{"formula": "LiInP₂O₇", "sg": "No. 4", "xc": "r²SCAN", "electronic part of the relative permittivity (ε_el)": 2.60, "lattice contribution to the static dielectric constant": 3.51, "n": 1.61, "optical anisotropy Δn": 0.017, "R (below E_g)": 0.055, "electronic polarisability [Å³ per formula unit]": 11.5}
{"formula": "Rb2SnAs2", "sg": "Ibam", "xc": "r2SCAN+rVV10 and r2SCAN", "mean longitudinal optical phonon energy [meV]": 16}
{"formula": "Nd₅Sb₃", "sg": "No. 193", "xc": "r²SCAN", "superconducting energy gap in the absence of 4f moments [meV]": 0.055, "London penetration depth λ_L without 4f magnetic moments [nm]": 85, "SC coherence length (4f electrons treated as nonmagnetic) [nm]": 860, "phonon-enhanced Sommerfeld coefficient [mJ/(K² mol of formula units)]": 24, "N(E_F) for both spins [per eV per atom]": 0.88, "ħΩ_p [eV]": 2.8}
{"formula": "Ca₂NiN₂", "sg": "No. 139", "xc": "r²SCAN", "mean onsite force constant of the calcium atoms [N/m]": 115, "mean onsite force constant of the nickel atoms [N/m]": 276, "mean onsite force constant of the nitrogen atoms [N/m]": 196}
{"formula": "Ba₄YSbO₈", "sg": "No. 65", "case": "valence-band holes", "xc": "r2SCAN + spin-orbit coupling", "remark": "The holes are so heavy that they may hop rather than move in bands, which the calculation assumes", "Seebeck coefficient at 300 K and a carrier concentration of 1e+18 cm⁻³ [uV/K]": 698, "Seebeck coefficient at 300 K and a carrier concentration of 1e+19 cm⁻³ [uV/K]": 499, "Seebeck coefficient at 300 K and a carrier concentration of 1e+20 cm⁻³ [uV/K]": 303, "Seebeck coefficient at 300 K and a carrier concentration of 1e+21 cm⁻³ [uV/K]": 120}
{"formula": "C₆H₁₀S", "sg": "No. 15", "xc": "r2SCAN+rVV10", "F_vib(50 K) [meV per atom]": 229, "F_vib(100 K) [meV per atom]": 228, "F_vib(200 K) [meV per atom]": 221, "F_vib(298 K) [meV per atom]": 211, "F_vib(600 K) [meV per atom]": 163, "F_vib(1000 K) [meV per atom]": 65}
{"formula": "Rb₂Au₃Tl", "sg": "No. 51", "case": "mobile electrons", "xc": "HSE06 + spin-orbit coupling", "Seebeck coefficient at 900 K and a carrier concentration of 1e+18 cm⁻³ [uV/K]": -14, "Seebeck coefficient at 900 K and a carrier concentration of 1e+19 cm⁻³ [uV/K]": -15, "Seebeck coefficient at 900 K and a carrier concentration of 1e+20 cm⁻³ [uV/K]": -19, "Seebeck coefficient at 900 K and a carrier concentration of 1e+21 cm⁻³ [uV/K]": -44}
{"formula": "Ba₆TeS₄", "sg": "No. 63", "xc": "r2SCAN+rVV10", "S rms displacement from equilibrium along a, ⟨u_a²⟩^(1/2), at 298 K [Å]": 0.105, "root mean square displacement (RMSD) of S along the crystallographic b axis at 298 K [Å]": 0.113, "square root of the c-axis mean-square displacement (MSD) of S at 298 K [Å]": 0.115}
{"formula": "rock-salt TbAs", "case": "valence-band holes", "xc": "r2SCAN + spin-orbit coupling", "remark": "The undoped crystal's own electrons and holes change the coefficient by 10 μV/K or more up to 10²⁰ per cm³ at 300 K, up to 10²¹ at 600 K and up to 10²¹ at 900 K, and the second set's often at heavier doping and lower temperature too. Those values, of which some even have their sign reversed, hang on the overlap, and on giving electrons and holes the same relaxation time. r2SCAN can close a real gap. In the DFT code and without spin-orbit coupling, HSE06 gives these bands no gap", "(S²σ/τ)_max at T = 300 K [×10¹⁰ W/(m K² s)]": 1.0, "(S²σ/τ)_max at T = 600 K [×10¹⁰ W/(m K² s)]": 4.0, "(S²σ/τ)_max at T = 900 K [×10¹⁰ W/(m K² s)]": 8.3}
{"formula": "Ca₃CoRhO₆", "sg": "No. 2", "case": "300 K", "xc": "r2SCAN+U", "cubic anharmonicity of the forces at classical thermal amplitudes as a percentage of the harmonic term": 16, "% of heat-carrying phonon scattering from 4ph processes": 14, "percentage contribution of tunneling to thermal conductivity": 37}
{"formula": "CoCrWO₆", "sg": "No. 102", "case": "600 K", "xc": "r2SCAN+U", "frequency at which the normalised accumulated lattice thermal conductivity for 100 nm crystallites reaches 50% [cm-1]": 104, "frequency at which the normalised accumulated lattice thermal conductivity for 100 nm crystallites reaches 90% [cm-1]": 295}
{"formula": "BaCu(TeO₃)₂", "sg": "No. 15", "case": "600 K", "xc": "r²SCAN", "heat-carrier mean free path (median) [nm]": 5.2, "median phonon group velocity (heat-carrying modes) [km/s]": 1.8, "median heat-carrier lifetime [ps]": 3.0}
{"formula": "La2AgAlS5", "sg": "Cmc21", "xc": "r²SCAN", "maximum e_33 over all directions [C/m²]": 0.40, "largest longitudinal piezoelectric charge coefficient [pC/N]": 9.5, "largest shear component of the piezoelectric strain tensor [pC/N]": 17.3, "absolute value of the hydrostatic piezoelectric charge coefficient [pC/N]": 2.6, "maximum longitudinal piezoelectric voltage coefficient [mV m/N]": 54.5, "highest electromechanical coupling constant K² (thickness mode) [%]": 1.1}
{"formula": "AgAlTe2", "sg": "I-42d", "case": "holes", "xc": "PBEsol on HSE06 bands + spin-orbit coupling", "DOS effective mass including valley degeneracy at 300 K [mₑ]": 0.52, "effective DOS at 300 K [×10¹⁹ per cm³]": 0.93, "model-predicted Seebeck coefficient α at a doping level of 1e18 cm⁻³ and T = 300 K [uV/K]": 370, "modeled maximum power factor at 300 K [μW/(cm K²)]": 11, "electronic part of the relative permittivity (ε_el)": 7.60, "static relative permittivity": 9.4}
{"formula": "Ba₃Te₂Se", "sg": "No. 164", "xc": "r²SCAN", "Fröhlich α for holes": 2.2, "Fröhlich coupling constant α_e": 1.9}
{"formula": "CuAl₃Se₅", "sg": "No. 1", "xc": "r²SCAN", "remark": "signs depend on the cell's orientation", "piezoelectric strain tensor component d31 [pC/N]": 0.0, "piezoelectric strain tensor component d32 [pC/N]": -0.4, "piezoelectric strain tensor component d33 [pC/N]": -0.4, "piezoelectric strain tensor component d34 [pC/N]": -0.4, "piezoelectric strain tensor component d35 [pC/N]": 1.9, "piezoelectric strain tensor component d36 [pC/N]": -1.2}
{"formula": "KMnBr₃", "sg": "No. 62", "case": "300 K", "xc": "r2SCAN+U+rVV10", "κ_L along a [W/mK]": 0.64, "lattice thermal conductivity along the b axis [W/mK]": 1.4, "LTC along the c-axis [W/mK]": 0.56}
{"formula": "Ba₅ZrN₄F₂", "sg": "No. 38", "xc": "r2SCAN + spin-orbit coupling", "remark": "The undoped crystal's own electrons and holes change the coefficient by 10 μV/K or more up to 10¹⁸ per cm³ at 900 K, and the second set's often at heavier doping and lower temperature too. Those values hang on the gap, and on giving electrons and holes the same relaxation time. r2SCAN usually makes a gap too narrow. HSE06 gives these bands a gap of 1.81 eV", "intrinsic electron or hole concentration at 900 K [cm^-3]": 5.8e+16}
{"formula": "Al₃CrS₆", "sg": "No. 146", "case": "600 K", "xc": "r²SCAN", "cubic anharmonicity of the forces at classical thermal amplitudes as a percentage of the harmonic term": 22, "% of heat-carrying phonon scattering from 4ph processes": 7, "percentage contribution of tunneling to thermal conductivity": 16}
{"formula": "InBF₄", "sg": "No. 31", "case": "mobile electrons", "xc": "HSE06 + spin-orbit coupling", "Seebeck coefficient at 900 K and a carrier concentration of 1e+18 cm⁻³ [uV/K]": -731, "Seebeck coefficient at 900 K and a carrier concentration of 1e+19 cm⁻³ [uV/K]": -533, "Seebeck coefficient at 900 K and a carrier concentration of 1e+20 cm⁻³ [uV/K]": -337, "Seebeck coefficient at 900 K and a carrier concentration of 1e+21 cm⁻³ [uV/K]": -154}
{"formula": "C₁₁H₈Cl₂N₂OZn", "sg": "No. 15", "case": "valence-band holes", "xc": "r2SCAN + spin-orbit coupling", "(S²σ/τ)_max at T = 300 K [×10¹⁰ W/(m K² s)]": 4.4, "(S²σ/τ)_max at T = 600 K [×10¹⁰ W/(m K² s)]": 4.0, "(S²σ/τ)_max at T = 900 K [×10¹⁰ W/(m K² s)]": 3.3}
{"formula": "SrAl₄O₇", "sg": "No. 15", "xc": "r²SCAN", "electron–LO-phonon coupling constant α_e": 2.42, "binding energy of the electron polaron [meV]": 157, "electron polaron effective mass [mₑ]": 0.70, "Fröhlich coupling constant α for holes": 7.46, "mean longitudinal optical phonon energy [meV]": 63}
{"formula": "SrSi₆N₈", "sg": "No. 44", "case": "300 K", "xc": "r²SCAN", "lattice thermal conductivity [W/mK]": 15, "lattice thermal conductivity without isotope scattering [W/mK]": 15, "lattice thermal conductivity at a crystallite size of 100 nm [W/mK]": 9.8, "lattice thermal diffusivity (D_lat) [mm²/s]": 7.2, "C_V per unit volume [MJ/(m³ K)]": 2.05, "heat-capacity-weighted anharmonic linewidth-to-frequency ratio in percent": 0.80}
{"formula": "Ba₃P₄", "sg": "No. 43", "xc": "r2SCAN and r2SCAN+rVV10", "electronic part of the relative permittivity (ε_el)": 8.53, "lattice contribution to the static dielectric constant": 7.73, "n": 2.92, "optical anisotropy Δn": 0.370, "R (below E_g)": 0.240, "electronic polarisability [Å³ per formula unit]": 35.6}